formula & case & method & remark & oxygen-17 quadrupolar coupling C_Q [MHz] \\
\hline
amorphous InGaZnO4 (cooled at 3 K/ps) & O atom (bonded to 2 In and 1 Zn; 2.63 Å from the defect) at an O vacancy with one H 2.3 Å away (charge -1; as H on metal; the missing O was bonded to 2 In and 1 Ga; the metals nearest to the vacant site are Ga at 1.4 Å, In at 1.8 Å, In at 2.2 Å, Ga at 3.3 Å and Zn at 3.5 Å) & HSE06 on r²SCAN geometries & such values missed their lab check; a learned potential made the glass; metals trap two of the electrons, and in HSE06 such forms are almost never as stable as charge +1 & 4.99 \\